First-principles data

With r²SCAN, we obtain for Ho3Mg3RhGa2H (Amm2) a volume per atom of 19.5 Å³ per atom.